1. Fr2GeB4O9 (C2): HSE06 hybrid DFT calculated bandgap energy 5.81 eV
2. Ti2MnB2 (P4/mbm): r2SCAN meta-GGA total magnetic moment per atom 0.00 μB per atom
3. SrMgAu2Si2 (P-3m1): r2SCAN meta-GGA position of the reflectivity dip 510 nm, reflectance at the dip 40 %
4. ZrVGe (I4/mmm): r2SCAN meta-GGA V quadrupolar coupling magnitude 1.30 MHz, highest zero-field quadrupole resonance frequency of the V nuclei 0.259 MHz, V_zz(Ge) 0.23 ×10²¹ V/m², (V_xx − V_yy)/V_zz at the Ge site 0.00, Ge quadrupolar coupling magnitude 1.08 MHz, highest zero-field quadrupole resonance frequency of the Ge nuclei 0.179 MHz
5. In₂Au₉Sr (R3̄m): r2SCAN meta-GGA DOS at E_F 0.31 per eV per atom
6. Nb14WSb (Cmmm): r2SCAN meta-GGA (ρλ)_max (worst transport axis) 16.3 ×10⁻¹⁶ Ω m²
7. GaZn₇Ag₄ (P3̄m1): r2SCAN meta-GGA calculated bandgap energy 0.00 eV
8. Au₅K (P6/mmm): r2SCAN meta-GGA unscreened Drude ħω_p 5.58 eV, lowest principal unscreened plasma frequency 4.90 eV, fraction of incident sunlight absorbed by an opaque specimen 41 %, daylight transmission at 10 nm thickness 33 %, spectral extent of optical hyperbolicity 0.39 eV, ⟨ε_2^inter⟩ (800–2500 nm) 10
9. Co₄Mn₃Ti (Im3̄m): r2SCAN meta-GGA DOS at E_F 0.48 per eV per atom
10. ordered W₀.₅Mo₀.₅Si₂ (C2/m): r2SCAN meta-GGA nearest-neighbour Si–Si distance 2.58 angstrom, shortest Mo–Si distance 2.61 angstrom, shortest W–Si distance 2.61 angstrom
11. SnAgNaCl₆ (P3̄1c): r2SCAN+rVV10 V_zz(Na) 0.25 ×10²¹ V/m², (V_xx − V_yy)/V_zz at the Na site 0.00, Na quadrupolar coupling magnitude 0.623 MHz, highest zero-field quadrupole resonance frequency of the Na nuclei 0.311 MHz, V_zz(Ag) -0.51 ×10²¹ V/m², (V_xx − V_yy)/V_zz at the Ag site 0.00
12. PtPd₄MgAs (P4/mmm): r2SCAN meta-GGA (ρλ)_max (worst transport axis) 21.9 ×10⁻¹⁶ Ω m²